{"formula": "Ir3Te2Se4", "sg": "Cm", "xc": "LDA (VWN)", "remark": "doubtful: it includes the strain energy of another functional's geometry", "formation energy referenced to the C2/m phases of IrTe2 and IrSe2 [meV atom⁻¹]": 2.260}